Computed values

According to rev-vdW-DF2, CaAlGaSe4 (space group Ama2) has a conduction-band effective mass of 0.43 m0.
At the HSEsol level, NiRu3Cu8 (space group P-3m1) shows a density of electronic states g(E) within roughly 0.4 eV on either side of the Fermi level of 0.378 states/eV per atom.
At the r2SCAN level, TiAg₃ (space group P6₃/mmc) shows a density of electronic states g(E) within roughly 0.4 eV on either side of the Fermi level of 0.810 states/eV per atom, a spin polarisation near the Fermi level of 37.33 %, a largest normal-mode wavenumber at the simulation cell's Brillouin-zone center of 203.8 1/cm, a largest on-site spin moment of 1.247 Bohr magnetons and an enthalpy of mixing ΔH_mix with respect to pure P63/mmc titanium and P63/mmc silver of 137.6 meV atom⁻¹.
At the HSE06 level, CuAuCdSiTe₄ (space group I4̄) shows an average volume per atom of 30 Å³ per atom.
According to r2SCAN, RhPSe (space group P213) has a wavenumber of the lowest-lying optical phonon at the Brillouin zone centre (negative if imaginary) of 146.2 1/cm, a direction-averaged lattice contribution to the thermal conductivity at 300 K of 33.54 W/(m K) and a mean phonon thermal conductivity κ_ph at 300 K, excluding phonon-isotope scattering of 35.03 W/(m K).
According to PBEsol, Li2Au2SnPbO4 (space group C2) has a theoretical smallest direct gap of 0.901 eV.
According to PBEsol, Ti4ZnCoN2 (space group Amm2) (-1.2% biaxial strain in the (010) plane) has a distance from Ti to its farthest first-shell neighbor of 2.082 Å and a strain along the (010) plane normal of 0.685 %.
At the HSE12s level, Ag2HgGeS3Se (space group Cm) shows a conduction-band effective mass of 0.14 m0.
According to PET-OMat-S (machine-learned potential), Mn₃Fe₂RuNi₃Ga₃ (space group Imm2) has a Voigt–Reuss–Hill shear modulus of 77.57 GPa, a polycrystalline Young's modulus (Hill) of 204.1 GPa, a largest normal-mode wavenumber at the simulation cell's Brillouin-zone center of 282.1 1/cm, a MnRuNiGa–MnFeNiGa mixing energy (F4̄3m endmembers as reference) of -4.903 meV atom⁻¹, a Poisson's ratio ν_H in the Hill approximation of 0.315 and a polycrystalline longitudinal sound velocity of 5.779 km/s.
At the HSEsol level, zinc orthosilicate (space group I4̄2m) (pressure: 12 GPa) shows a theoretical electronic band gap of 4.8 eV. In the lab, Zn2SiO4 (willemite, R-3) at ambient pressure shows a band gap of 5.4 eV.
According to PET-MAD-S 1.6 (machine-learned potential), Cd3Hg3Se5Te (space group P3m1) has an incompressibility of 45 GPa.
According to LAK, MgAuIn (space group F4̄3m) has a formation energy from the elements of -0.4 eV/atom.
At the r2SCAN level, Ga₃Al₄P₆Sb (space group R3m) (remark: without LO-TO splitting) shows a highest Γ-point phonon frequency of 468 1/cm.
At the PBEsol level, Al₃In₃P₄As₂ (space group P3m1) (remark: doubtful) shows an orientationally averaged electronic relative permittivity ε_r,∞ of 10.36 and a directionally averaged long-wavelength refractive index of 3.218.
According to BEEF-vdW, molybdenum diboride (space group Pmmn) has a density of electronic states g(E) within roughly 0.2 eV on either side of the Fermi level of 0.208 states/eV per atom, a Voigt–Reuss–Hill shear modulus of 212.0 GPa, a polycrystalline Young's modulus (Hill) of 508.6 GPa, a Poisson's ratio ν_H in the Hill approximation of 0.199, a polycrystalline longitudinal sound velocity of 9.120 km/s and a speed of sound (shear waves, polycrystal) of 5.588 km/s. Experimentally, MoB2 (phase not stated) has a Young's modulus of 569 GPa.
At the r2SCAN level, Ga3Al3B2Sb8 (space group R3m) shows a theoretical electronic band gap of 0.0 eV.